{"formula": "rhombohedral Bi", "sg": "R-3m", "case": "As substituting for Bi, 1 in 32", "xc": "DFT-HSE06", "substitutional energy [eV]": 0.16}